{"formula": "amorphous InGaZnO4 with 6.9 OH per nm²", "case": "Cl atom (in Cl3Ti; bonded to Ti, and to Ga of the surface) of the adsorbed product of the step O-H* + TiCl4 → O-TiCl3* + HCl, coverage 0.86 per nm²", "xc": "r2SCAN+rVV10", "remark": "one small patch, and a learned potential made the glass; the surface is metastable, as it has a lower form; the product may have lower forms", "bond distance R(Cl–Ti) [Å]": 2.42, "chlorine–gallium bond distance to the surface [Å]": 2.40, "perpendicular height above the outermost heavy atom of the adsorbate-free substrate [Å]": 1.3}
{"formula": "bare amorphous Al2O3 substrate", "case": "Cl atom (in Cl3Ti; bonded to Ti, and to Al of the surface) of reacted TiCl4 (split into Cl3Ti (on Al and O) and Cl (on Al)), adsorbate coverage of 0.90 per nm²", "xc": "r2SCAN+rVV10", "remark": "one small patch, and a learned potential made the glass; other products may be lower", "bond distance R(Cl–Ti) [Å]": 2.43, "chlorine–aluminum bond distance to the surface [Å]": 2.26, "perpendicular height above the outermost heavy atom of the adsorbate-free substrate [Å]": 1.9}
{"formula": "clean (100) surface of MgO", "case": "Cl atom (bonded to Ti, and to Mg of the surface; one of 4 alike) of intact adsorbed TiCl4, adsorbate coverage of 0.71 per nm²", "xc": "r2SCAN+rVV10", "remark": "a bond of the surface opens", "bond distance R(Cl–Ti) [Å]": 2.32, "chlorine–magnesium bond distance to the surface [Å]": 2.65, "perpendicular height above the outermost heavy atom of the adsorbate-free substrate [Å]": 2.7}
{"formula": "Ir(111)-(2×2) with 0.25 ML of O in fcc sites", "case": "Cl atom (bonded to Ti; one of 2 alike) of intact adsorbed TiCl4, adsorbate coverage of 0.98 per nm²", "xc": "r2SCAN+rVV10", "bond distance R(Cl–Ti) [Å]": 2.22, "perpendicular height above the outermost heavy atom of the adsorbate-free substrate [Å]": 2.1}